DFT results

rev-vdW-DF2 run on sublimation of Sn2F4, molecules joined by long bonds, space group C2/c, 4 formula units per primitive cell (remark: this method missed its lab check on differences between like compounds; this functional's sublimation energies depend on the pseudopotentials) finished: E_sub (no ZPE or thermal corrections) = 172.7 kJ mol⁻¹, molar enthalpy of sublimation at T = 298 K = 169.4 kJ mol⁻¹, rigid-molecule static sublimation energy (in-crystal molecular geometry) = 384.0 kJ mol⁻¹, conformational energy change from the in-crystal to the relaxed gas-phase geometry = -211.3 kJ mol⁻¹
r²SCAN+rVV10//rev-vdW-DF2 run on solid Ni(C13H14) (C13H14 has SMILES c1c[cH-]c(CCCc2ccc[cH-]2)c1), molecular crystal in the P21/c structure, primitive cell of 4 formula units (remark: the same calculation in rev-vdW-DF2 missed its lab check on differences between like compounds) finished: E_sub (no ZPE or thermal corrections) = 103.0 kJ mol⁻¹, ΔH_subl at 298 K (est., static energy less 2RT) = 98.0 kJ mol⁻¹
rev-vdW-DF2 run on Rh(acac)3(s), hypothetical molecular crystal, P21/c, primitive cell containing 4 f.u., structure prototype: the Cr analog (remark: this method missed its lab check on differences between like compounds; this functional's sublimation energies depend on the pseudopotentials) finished: E_sub (no ZPE or thermal corrections) = 147.3 kJ mol⁻¹, molar enthalpy of sublimation at T = 298 K = 140.5 kJ mol⁻¹, rigid-molecule static sublimation energy (in-crystal molecular geometry) = 154.6 kJ mol⁻¹, conformational energy change from the in-crystal to the relaxed gas-phase geometry = -7.3 kJ mol⁻¹
r²SCAN+rVV10//rev-vdW-DF2 run on solid Ga(py)Cl3, molecular crystal, space group P21/c, 4 formula units per primitive cell (remark: the same calculation in rev-vdW-DF2 missed its lab check on differences between like compounds) finished: E_sub (no ZPE or thermal corrections) = 118.2 kJ mol⁻¹, ΔH_subl at 298 K (est., static energy less 2RT) = 113.3 kJ mol⁻¹
rev-vdW-DF2 run on solid Ti(C17H29)(C7H7) (C17H29 has SMILES CC(C)c1c[c-](C(C)C)c(C(C)C)c1C(C)C, C7H7 has SMILES C1=CC=C[CH-]C=C1), molecular crystal, space group P21/c, 4 formula units per primitive cell, hypothetical packing copied from the Zr analogue (remark: this method missed its lab check on differences between like compounds; this functional's sublimation energies depend on the pseudopotentials) finished: E_sub (no ZPE or thermal corrections) = 135.6 kJ mol⁻¹, ΔH_subl at 298 K (est., static energy less 2RT) = 130.6 kJ mol⁻¹, rigid-molecule static sublimation energy (in-crystal molecular geometry) = 140.4 kJ mol⁻¹, conformational energy change from the in-crystal to the relaxed gas-phase geometry = -4.9 kJ mol⁻¹
r²SCAN-D4//rev-vdW-DF2 run on solid Ti(C5H4Me)2Cl2, molecular crystal, space group Pnma, 4 formula units per primitive cell, hypothetical packing copied from the Hf analogue (remark: the same calculation in rev-vdW-DF2 missed its lab check on differences between like compounds) finished: E_sub (no ZPE or thermal corrections) = 111.8 kJ mol⁻¹, ΔH_subl at 298 K (est., static energy less 2RT) = 106.8 kJ mol⁻¹, ΔE_disp (D4 part of the static sublimation energy) = 59.2 kJ mol⁻¹
r²SCAN-D4//rev-vdW-DF2 run on solid In(C17H30N3)(Me)2 (C17H30N3 has SMILES C1CCC(N=C([N-]C2CCCCC2)N2CCCC2)CC1), molecular crystal, space group Pbcn, 4 formula units per primitive cell, hypothetical packing copied from the Al analogue (remark: the same calculation in rev-vdW-DF2 missed its lab check on differences between like compounds; the real compound may be bridged, and far less volatile) finished: E_sub (no ZPE or thermal corrections) = 131.6 kJ mol⁻¹, ΔH_subl at 298 K (est., static energy less 2RT) = 126.6 kJ mol⁻¹, ΔE_disp (D4 part of the static sublimation energy) = 92.0 kJ mol⁻¹
r²SCAN-D4//rev-vdW-DF2 run on sublimation Al2(C5H10N)2H4(s) → Al2(C5H10N)2H4(g) (C5H10N has SMILES C1CC[N-]CC1), molecular crystal in the P21/c structure, primitive cell of 2 formula units (remark: the same calculation in rev-vdW-DF2 missed its lab check on differences between like compounds) finished: E_sub (no ZPE or thermal corrections) = 95.6 kJ mol⁻¹, molar enthalpy of sublimation at T = 298 K = 91.0 kJ mol⁻¹, ΔE_disp (D4 part of the static sublimation energy) = 59.5 kJ mol⁻¹
r²SCAN-D4//rev-vdW-DF2 run on solid Mo(C12H18)(CO)3 (C12H18 has SMILES Cc1c(C)c(C)c(C)c(C)c1C), molecular crystal, space group Pbca, 8 formula units per primitive cell, hypothetical packing copied from the Cr analogue (remark: the same calculation in rev-vdW-DF2 missed its lab check on differences between like compounds) finished: E_sub (no ZPE or thermal corrections) = 121.3 kJ mol⁻¹, ΔH_subl at 298 K (est., static energy less 2RT) = 116.3 kJ mol⁻¹, ΔE_disp (D4 part of the static sublimation energy) = 65.4 kJ mol⁻¹
r²SCAN-D4//rev-vdW-DF2 run on sublimation Al2(OtBu)6(s) → Al2(OtBu)6(g), molecular crystal, space group P-1, 1 formula unit per primitive cell, hypothetical packing copied from the In analogue, an ordered model of a disordered crystal (remark: the same calculation in rev-vdW-DF2 missed its lab check on differences between like compounds) finished: E_sub (no ZPE or thermal corrections) = 116.2 kJ mol⁻¹, molar enthalpy of sublimation at T = 298 K = 113.0 kJ mol⁻¹, ΔE_disp (D4 part of the static sublimation energy) = 90.6 kJ mol⁻¹
r²SCAN-D4//rev-vdW-DF2 run on solid Mo(C5Me5)(NtBu)Cl2, molecular crystal, space group P212121, 4 formula units per primitive cell (remark: the same calculation in rev-vdW-DF2 missed its lab check on differences between like compounds) finished: E_sub (no ZPE or thermal corrections) = 102.9 kJ mol⁻¹, ΔH_subl at 298 K (est., static energy less 2RT) = 98.0 kJ mol⁻¹, ΔE_disp (D4 part of the static sublimation energy) = 61.9 kJ mol⁻¹
r²SCAN+rVV10//rev-vdW-DF2 run on solid C8H12GeO8 (SMILES CC(=O)[O][Ge]([O]C(C)=O)([O]C(C)=O)[O]C(C)=O), hypothetical molecular crystal, P-421c, primitive cell containing 2 f.u., structure prototype: the Si analog (remark: the same calculation in rev-vdW-DF2 missed its lab check on differences between like compounds) finished: E_sub (no ZPE or thermal corrections) = 121.8 kJ mol⁻¹, molar enthalpy of sublimation at T = 298 K = 116.2 kJ mol⁻¹
r²SCAN+rVV10//rev-vdW-DF2 run on solid Rh(C8H12)(C7H7O) (C8H12 has SMILES CC1=C(C)C(C)=C1C, C7H7O has SMILES CC([O-])=C1C=CC=C1), molecular crystal, space group P-1, 2 formula units per primitive cell, hypothetical packing copied from the Co analogue (remark: the same calculation in rev-vdW-DF2 missed its lab check on differences between like compounds) finished: E_sub (no ZPE or thermal corrections) = 116.7 kJ mol⁻¹, ΔH_subl at 298 K (est., static energy less 2RT) = 111.7 kJ mol⁻¹
r²SCAN+rVV10//rev-vdW-DF2 run on sublimation 1/2 Al2(C4H11N2)2(Me)4(s) → AlC6H17N2(g) (C4H11N2 has SMILES CC(C)(C)N[NH-]), molecular crystal, space group Pca21, 4 formula units per primitive cell, hypothetical packing copied from the Ga analogue, an ordered model of a disordered crystal (remark: the same calculation in rev-vdW-DF2 missed its lab check on differences between like compounds) finished: E_sub (no ZPE or thermal corrections) = 162.8 kJ mol⁻¹, ΔH_subl at 298 K (est., static energy less 2RT) = 157.8 kJ mol⁻¹
r²SCAN+rVV10//rev-vdW-DF2 run on bulk solid Si2I6, molecular solid, R-3, 1 f.u. per primitive cell (remark: the same calculation in rev-vdW-DF2 missed its lab check on differences between like compounds) finished: E_sub (no ZPE or thermal corrections) = 105.9 kJ mol⁻¹, molar enthalpy of sublimation at T = 298 K = 101.0 kJ mol⁻¹
r²SCAN+rVV10//rev-vdW-DF2 run on sublimation Al2(C12H27O4Si)2(Me)4(s) → Al2(C12H27O4Si)2(Me)4(g) (C12H27O4Si has SMILES CC(C)(C)O[Si]([O-])(OC(C)(C)C)OC(C)(C)C), molecular crystal, space group Pnn2, 2 formula units per primitive cell (remark: the same calculation in rev-vdW-DF2 missed its lab check on differences between like compounds) finished: E_sub (no ZPE or thermal corrections) = 161.0 kJ mol⁻¹, ΔH_subl at 298 K (est., static energy less 2RT) = 156.0 kJ mol⁻¹
r²SCAN-D4//rev-vdW-DF2 run on solid Ga(dmae)2Cl, molecular crystal, space group Pna21, 4 formula units per primitive cell, an ordered model of a disordered crystal (remark: the same calculation in rev-vdW-DF2 missed its lab check on differences between like compounds) finished: E_sub (no ZPE or thermal corrections) = 101.7 kJ mol⁻¹, molar enthalpy of sublimation at T = 298 K = 96.1 kJ mol⁻¹, ΔE_disp (D4 part of the static sublimation energy) = 57.5 kJ mol⁻¹
PBE0-D4//rev-vdW-DF2 run on solid Hf(C12H14NO)2(NMe2)2 (C12H14NO has SMILES CC([O-])=CC(C)=Nc1ccc(C)cc1), molecular crystal in the P21/c structure, primitive cell of 4 formula units (remark: the same calculation in rev-vdW-DF2 missed its lab check on differences between like compounds) finished: E_sub (no ZPE or thermal corrections) = 139.7 kJ mol⁻¹, ΔH_subl at 298 K (est., static energy less 2RT) = 134.7 kJ mol⁻¹, ΔE_disp (D4 part of the static sublimation energy) = 170.4 kJ mol⁻¹
r²SCAN-D4//rev-vdW-DF2 run on solid Mo(C5H5)(CF3)(CO)3 (CF3 has SMILES F[C-](F)F), molecular crystal, space group P1, 1 formula unit per primitive cell (remark: the same calculation in rev-vdW-DF2 missed its lab check on differences between like compounds) finished: E_sub (no ZPE or thermal corrections) = 90.4 kJ mol⁻¹, molar enthalpy of sublimation at T = 298 K = 85.4 kJ mol⁻¹, ΔE_disp (D4 part of the static sublimation energy) = 47.6 kJ mol⁻¹
r²SCAN-D4//rev-vdW-DF2 run on sublimation Zn4(OtBu)4(Et)4(s) → Zn4(OtBu)4(Et)4(g), molecular crystal, sp. gr. P-1, Z_prim = 2, one ordered configuration of the disordered crystal (remark: the same calculation in rev-vdW-DF2 missed its lab check on differences between like compounds) finished: E_sub (no ZPE or thermal corrections) = 124.3 kJ mol⁻¹, ΔH_subl at 298 K (est., static energy less 2RT) = 119.4 kJ mol⁻¹, ΔE_disp (D4 part of the static sublimation energy) = 94.5 kJ mol⁻¹
r²SCAN-D4//rev-vdW-DF2 run on solid Ru(C5H7O3)3 (C5H7O3 has SMILES COC(=O)C=C(C)[O-]), hypothetical molecular crystal, P-1, primitive cell containing 2 f.u., structure prototype: the Al analog (remark: the same calculation in rev-vdW-DF2 missed its lab check on differences between like compounds) finished: E_sub (no ZPE or thermal corrections) = 136.1 kJ mol⁻¹, ΔH_subl at 298 K (est., static energy less 2RT) = 131.1 kJ mol⁻¹, ΔE_disp (D4 part of the static sublimation energy) = 81.6 kJ mol⁻¹
rev-vdW-DF2 run on sublimation Ga2(C7H8NO)2(Me)4(s) → Ga2(C7H8NO)2(Me)4(g) (C7H8NO has SMILES CC([O-])c1ccccn1), molecular crystal in the P2/c structure, primitive cell of 2 formula units (remark: this method missed its lab check on differences between like compounds; this functional's sublimation energies depend on the pseudopotentials) finished: E_sub (no ZPE or thermal corrections) = 151.4 kJ mol⁻¹, ΔH_subl at 298 K (est., static energy less 2RT) = 146.5 kJ mol⁻¹, rigid-molecule static sublimation energy (in-crystal molecular geometry) = 159.8 kJ mol⁻¹, conformational energy change from the in-crystal to the relaxed gas-phase geometry = -8.4 kJ mol⁻¹
rev-vdW-DF2 run on bulk solid Mn(CO)5I, molecular crystal, space group Cmcm, 2 formula units per primitive cell (remark: this method missed its lab check on differences between like compounds; this functional's sublimation energies depend on the pseudopotentials) finished: E_sub (no ZPE or thermal corrections) = 71.7 kJ mol⁻¹, molar enthalpy of sublimation at T = 298 K = 66.9 kJ mol⁻¹, rigid-molecule static sublimation energy (in-crystal molecular geometry) = 72.9 kJ mol⁻¹, conformational energy change from the in-crystal to the relaxed gas-phase geometry = -1.2 kJ mol⁻¹
r²SCAN+rVV10//rev-vdW-DF2 run on bulk solid Ru(C5H5)(CO)2Cl, molecular crystal in the P21/c structure, primitive cell of 4 formula units (remark: the same calculation in rev-vdW-DF2 missed its lab check on differences between like compounds) finished: E_sub (no ZPE or thermal corrections) = 107.7 kJ mol⁻¹, molar enthalpy of sublimation at T = 298 K = 102.2 kJ mol⁻¹